First-principles data

With r²SCAN+rVV10, we obtain for a gain peak (mostly the rock of CH3 bonded to N) in the infrared difference spectrum (after less before, reacting groups only, field normal to the surface, 20 cm-1 line width) of the step O-H* + Hf(NMe2)4 → O-Hf(NMe2)3* + HNMe2 on Si0.5Ge0.5(100) with OH bonded to each dimer's Si and H bonded to its Ge, alternating from side to side along the dimer row (1.2 nm² cell) (remark: not checked against measurements; one random arrangement of the alloy; the product may have lower forms) a gain in integrated IR intensity per cell, taken as that of one line of matching height of 11 km/mol. With r²SCAN+rVV10, we obtain for a gain peak (mostly the antisymmetric C-H stretch of CH3 bonded to Si) in the infrared difference spectrum (after less before, reacting groups only, field normal to the surface, 20 cm-1 line width) of the step S-H* + SiMe3(NMe2) → S-SiMe3* + HNMe2 on Ge(100)-(2×1):H,SH (one of each per dimer, SH at the same end of every dimer in a row) (1.3 nm² cell) (remark: not checked against measurements; the product may have lower forms) a gain in integrated IR intensity per cell, taken as that of one line of matching height of 11 km/mol. With r²SCAN+rVV10, we obtain for a gain peak (mostly the O-H stretch of OH bonded to Si) in the infrared difference spectrum (after less before, reacting groups only, field normal to the surface, 20 cm-1 line width) of the step O-H* + HfCl4 → O-HfCl3* + HCl on Si(111), with one OH on each top Si atom (1.2 nm² cell) (remark: not checked against measurements; an idealized termination; the product may have lower forms) a gain in integrated IR intensity per cell, taken as that of one line of matching height of 5.8 km/mol. With r²SCAN+rVV10, we obtain for a gain peak (mostly the C-H stretch of CH3 bonded to N; the 3rd highest in wavenumber of 3 such) in the infrared difference spectrum (after less before, reacting groups only, field normal to the surface, 20 cm-1 line width) of the step SiMe3(NMe2) → SiMe3* + NMe2* on bare MgO(100) (1.4 nm² cell) (remark: not checked against measurements; the product may have lower forms) a gain in integrated IR intensity per cell, taken as that of one line of matching height of 58 km/mol. Calculations on a gain peak (mostly the rock of CH3 bonded to N; the 3rd highest in wavenumber of 3 such) in the infrared difference spectrum (after less before, reacting groups only, field normal to the surface, 20 cm-1 line width) of the step SiMe3(NMe2) → SiMe3* + NMe2* on bare m-ZrO2(-111) (1.3 nm² cell) with r²SCAN+rVV10 (remark: not checked against measurements; the product may have lower forms) yield a gain in integrated IR intensity per cell, taken as that of one line of matching height of 1.3 km/mol. With r²SCAN+rVV10, we obtain for a gain peak (mostly the antisymmetric deformation of CH3 bonded to N) in the infrared difference spectrum (after less before, reacting groups only, field normal to the surface, 20 cm-1 line width) of the step SiMe3(NMe2) → SiMe3* + NMe2* on pristine Cu(100) (1.0 nm² cell) (remark: not checked against measurements; the product may have lower forms) a gain in integrated IR intensity per cell, taken as that of one line of matching height of 2.6 km/mol. Calculations on a gain peak (mostly the symmetric C-H stretch of CH3 bonded to C) in the infrared difference spectrum (after less before, reacting groups only, field normal to the surface, 20 cm-1 line width) of the step Pt(MeCp)Me3 → Pt(MeCp)Me2* + Me* on Ru(0001) with 0.25 ML of O in hcp hollows, (2×2) (1.0 nm² cell) with r²SCAN+rVV10 (remark: not checked against measurements; the product may have lower forms) yield a gain in integrated IR intensity per cell, taken as that of one line of matching height of 11 km/mol. Calculations on a gain peak (mostly the antisymmetric C-H stretch of CH3 bonded to C) in the infrared difference spectrum (after less before, reacting groups only, field normal to the surface, 20 cm-1 line width) of the step Ru(dmbd)(CO)3 → Ru(dmbd)(CO)2* + CO (dmbd = 2,3-dimethylbutadiene) on hydroxyl-terminated α-Al2O3(0001) (15.3 μ-OH/nm²) (1.4 nm² cell) with r²SCAN+rVV10 (remark: not checked against measurements; the product may have lower forms) yield a gain in integrated IR intensity per cell, taken as that of one line of matching height of 6.6 km/mol.